Q: What does DFT-PBE give for C5 Ti8 in R$\bar{3}$m, rhombohedral?
A: The lattice parameter a is 6.134 Å and the lattice parameter c is 14.87 Å.
When it is measured, a = 6.115, c = 14.9 Å (trigonal ordered).